## triclinic HoS<sub>2</sub> (holmium sulfide) in P-1, no. 2
DFT-HSE06 results
frequency of the most intense Raman mode above 50 cm⁻¹ calculated with HSE06: 500 1/cm
dS/dΩ of the strongest Raman line with ω > 50 cm⁻¹ (HSE06): 538.5 10⁻⁹ per cm and steradian
total Raman scattering efficiency above 50 cm⁻¹ (HSE06, LO modes excluded): 1855.0 10⁻⁹ per cm and steradian
fraction of the total integrated Raman intensity in the strongest peak (HSE06): 29 %
frequency of the highest optical mode at Γ calculated with the HSE06 hybrid functional, neglecting LO–TO splitting: 500 1/cm

## K2(NO3)(N3) in Pmc21
DFT-HSE06 results
remark: relaxed again to a volume 9% larger than its try's
frequency of the most intense Raman mode above 50 cm⁻¹ calculated with HSE06: 146 1/cm
dS/dΩ of the strongest Raman line with ω > 50 cm⁻¹ (HSE06): 198.6 10⁻⁹ per cm and steradian
total Raman scattering efficiency above 50 cm⁻¹ (HSE06, LO modes excluded): 619.1 10⁻⁹ per cm and steradian
fraction of the total integrated Raman intensity in the strongest peak (HSE06): 32 %
frequency of the highest optical mode at Γ calculated with the HSE06 hybrid functional, neglecting LO–TO splitting: 2175 1/cm

## tetragonal BaLa<sub>2</sub>ZnS<sub>5</sub> (barium lanthanum zinc sulfide) in I4/mcm, no. 140
DFT-HSE06 results
remark: with a line 87% as strong at 115 cm⁻¹
frequency of the most intense Raman mode above 50 cm⁻¹ calculated with HSE06: 313 1/cm